We ran PBEsol on a (112̄0) slab of AlB2-type BaGa₂ (4.4 Å thick film) (remark: doubtful) and found that its electronic DOS in a window of about ±0.2 eV centered on the Fermi energy is 0.556 states/eV per atom.
We ran PET-MAD-S 1.6 (machine-learned potential) on the (100) surface of Ta3Mo [C2/m] (4.6 Å film) and found that its specific surface energy is 2.70 J m⁻².